Simulation summary

With MACE-MPA-0 (machine-learned potential), we obtain for CaHfO3 (space group R-3) a single-crystal elastic constant C44 of 51.86 GPa, a Poisson's ratio νH in the Hill approximation of 0.302, an isotropic aggregate VP of 5.590 km s⁻¹, a polycrystalline shear wave velocity of 2.974 km s⁻¹ and a Debye temperature from elastic constants of 412.7 K.
Calculations on Y2GeC (space group P63/mmc, #194) with SevenNet-l3i5 (machine-learned potential) yield a single-crystal elastic constant C44 of 52.05 GPa, a Poisson's ratio νH in the Hill approximation of 0.272, an isotropic aggregate VP of 5.143 km s⁻¹, a polycrystalline shear wave velocity of 2.878 km s⁻¹ and a Debye temperature from elastic constants of 346.9 K.
With PET-MAD-S 1.6 (machine-learned potential), we obtain for La6ZnCuAl6Si4 (space group P-62m) a single-crystal elastic constant C44 of 51.55 GPa and a Poisson's ratio νH in the Hill approximation of 0.343.
Calculations on Sr3Al2O6 (space group I4/mmm) with SevenNet-0 (machine-learned potential) yield a single-crystal elastic constant C44 of 64.44 GPa, a Poisson's ratio νH in the Hill approximation of 0.265, an isotropic aggregate VP of 6.601 km s⁻¹, a polycrystalline shear wave velocity of 3.732 km s⁻¹ and a Debye temperature from elastic constants of 522.0 K.
Calculations on Be2CuAlTe4 (space group I-42m) with SevenNet-l3i5 (machine-learned potential) yield a single-crystal elastic constant C44 of 32.45 GPa, a Poisson's ratio νH in the Hill approximation of 0.277, an isotropic aggregate VP of 3.971 km s⁻¹, a polycrystalline shear wave velocity of 2.205 km s⁻¹ and a Debye temperature from elastic constants of 247.9 K.
Calculations on Ru4GaGe3 (space group R3) with SevenNet-l3i5 (machine-learned potential) yield a single-crystal elastic constant C44 of 43.95 GPa, a Poisson's ratio νH in the Hill approximation of 0.353, an isotropic aggregate VP of 4.707 km s⁻¹, a polycrystalline shear wave velocity of 2.241 km s⁻¹ and a Debye temperature from elastic constants of 306.2 K.
With r2SCAN, we obtain for RuNbLiGe (space group F-43m, #216) a single-crystal elastic constant C44 of 116.7 GPa, a Poisson's ratio νH in the Hill approximation of 0.300, an isotropic aggregate VP of 6.025 km s⁻¹, a polycrystalline shear wave velocity of 3.220 km s⁻¹ and a Debye temperature from elastic constants of 443.2 K.
With SevenNet-0 (machine-learned potential), we obtain for FeAcO6Br (space group P312, #149) a single-crystal elastic constant C44 of 43.24 GPa, a Poisson's ratio νH in the Hill approximation of 0.310, an isotropic aggregate VP of 5.151 km s⁻¹, a polycrystalline shear wave velocity of 2.705 km s⁻¹ and a Debye temperature from elastic constants of 370.7 K.
With EAM (force field), we obtain for Co2AgAl3 (space group P3m1) a single-crystal elastic constant C44 of 36.11 GPa, a Poisson's ratio νH in the Hill approximation of 0.325, an isotropic aggregate VP of 5.109 km s⁻¹, a polycrystalline shear wave velocity of 2.602 km s⁻¹ and a Debye temperature from elastic constants of 352.9 K.
Calculations on Cd4SrGe3 (space group P4/mmm, #123) with SevenNet-0 (machine-learned potential) yield a single-crystal elastic constant C44 of 8.97 GPa, a Poisson's ratio νH in the Hill approximation of 0.415, an isotropic aggregate VP of 3.020 km s⁻¹, a polycrystalline shear wave velocity of 1.148 km s⁻¹ and a Debye temperature from elastic constants of 133.3 K.
Calculations on ScMg2N (space group R-3m, #166) (cell parameters taken from Mg2InN) with LDA yield a single-crystal elastic constant C44 of 22.78 GPa, a Poisson's ratio νH in the Hill approximation of 0.318, an isotropic aggregate VP of 6.575 km s⁻¹, a polycrystalline shear wave velocity of 3.400 km s⁻¹ and a Debye temperature from elastic constants of 445.8 K.
Calculations on Pt7Co (space group Fm-3m, #225) with PBEsol yield a single-crystal elastic constant C44 of 107.7 GPa, a max. atomic spin moment ms of 2.087 μ_B, a Poisson's ratio νH in the Hill approximation of 0.352, an isotropic aggregate VP of 4.436 km s⁻¹, a polycrystalline shear wave velocity of 2.118 km s⁻¹ and a Debye temperature from elastic constants of 290.2 K.
With SevenNet-l3i5 (machine-learned potential), we obtain for Mn2Ni2Au (space group P4/mbm) (remark: doubtful: it relaxed to a cell whose proportions differ from the given one's by over 8%) a single-crystal elastic constant C44 of 35.13 GPa, a Poisson's ratio νH in the Hill approximation of 0.360, an isotropic aggregate VP of 3.550 km s⁻¹, a polycrystalline shear wave velocity of 1.660 km s⁻¹ and a Debye temperature from elastic constants of 233.2 K.
Calculations on Fe6PtCo (space group P-6m2, #187) with PET-OMat-S (machine-learned potential) (remark: not the ground state) yield a single-crystal elastic constant C44 of 55.33 GPa, a Poisson's ratio νH in the Hill approximation of 0.318, an isotropic aggregate VP of 4.984 km s⁻¹, a polycrystalline shear wave velocity of 2.572 km s⁻¹ and a Debye temperature from elastic constants of 376.7 K.
Calculations on Sn2Ge2Pb3 (space group R3m) with PET-OMAD-S (machine-learned potential) yield a single-crystal elastic constant C44 of 12.06 GPa, a Poisson's ratio νH in the Hill approximation of 0.341, an isotropic aggregate VP of 2.808 km s⁻¹, a polycrystalline shear wave velocity of 1.379 km s⁻¹ and a Debye temperature from elastic constants of 142.6 K.
With PET-OMAD-S (machine-learned potential), we obtain for ZnMg4SeTe4 (space group I-4m2, #119) a single-crystal elastic constant C44 of 16.68 GPa, a Poisson's ratio νH in the Hill approximation of 0.351, an isotropic aggregate VP of 3.695 km s⁻¹, a polycrystalline shear wave velocity of 1.768 km s⁻¹ and a Debye temperature from elastic constants of 189.0 K.
With r2SCAN, we obtain for BiIn2CuSe2 (space group I-4m2, #119) a single-crystal elastic constant C44 of 22.28 GPa, a Poisson's ratio νH in the Hill approximation of 0.338, an isotropic aggregate VP of 3.404 km s⁻¹, a polycrystalline shear wave velocity of 1.684 km s⁻¹ and a Debye temperature from elastic constants of 183.5 K.
Calculations on Al2FeVMn2Ti2 (space group P-4m2, #115) with PET-OMat-S (machine-learned potential) yield a single-crystal elastic constant C44 of 95.20 GPa, a Poisson's ratio νH in the Hill approximation of 0.272, an isotropic aggregate VP of 6.197 km s⁻¹, a polycrystalline shear wave velocity of 3.468 km s⁻¹ and a Debye temperature from elastic constants of 481.6 K.
Calculations on Pd3Mo (space group R-3m, #166) with EAM (force field) yield a single-crystal elastic constant C44 of 28.68 GPa, a Poisson's ratio νH in the Hill approximation of 0.394, an isotropic aggregate VP of 4.104 km s⁻¹, a polycrystalline shear wave velocity of 1.714 km s⁻¹ and a Debye temperature from elastic constants of 231.9 K.
Calculations on Ni6TiGe (space group P4/mmm, #123) with PET-OMat-S (machine-learned potential) yield a single-crystal elastic constant C44 of 115.2 GPa, a Poisson's ratio νH in the Hill approximation of 0.297, an isotropic aggregate VP of 6.034 km s⁻¹, a polycrystalline shear wave velocity of 3.240 km s⁻¹ and a Debye temperature from elastic constants of 477.0 K.
With SevenNet-0 (machine-learned potential), we obtain for Mg2TaS3 (space group P-3m1) a single-crystal elastic constant C44 of 36.66 GPa, a Poisson's ratio νH in the Hill approximation of 0.380, an isotropic aggregate VP of 5.471 km s⁻¹, a polycrystalline shear wave velocity of 2.410 km s⁻¹ and a Debye temperature from elastic constants of 316.1 K.
Calculations on Hg2Cu9Ge (space group P4/mmm, #123) (cell parameters taken from Cu9Zn2Ge) with MACE-MPA-0 (machine-learned potential) yield a single-crystal elastic constant C44 of 83.59 GPa, a Poisson's ratio νH in the Hill approximation of 0.372, an isotropic aggregate VP of 4.724 km s⁻¹, a polycrystalline shear wave velocity of 2.135 km s⁻¹ and a Debye temperature from elastic constants of 308.4 K.
With MACE-MPA-0 (machine-learned potential), we obtain for Hg4SSeTe2 (space group I-4) a single-crystal elastic constant C44 of 19.37 GPa, a Poisson's ratio νH in the Hill approximation of 0.341, an isotropic aggregate VP of 2.725 km s⁻¹, a polycrystalline shear wave velocity of 1.339 km s⁻¹ and a Debye temperature from elastic constants of 139.6 K.
With MACE-MPA-0 (machine-learned potential), we obtain for UAsSe (space group P4/nmm, #129) a single-crystal elastic constant C44 of 52.94 GPa, a Poisson's ratio νH in the Hill approximation of 0.249, an isotropic aggregate VP of 3.866 km s⁻¹, a polycrystalline shear wave velocity of 2.236 km s⁻¹ and a Debye temperature from elastic constants of 264.3 K.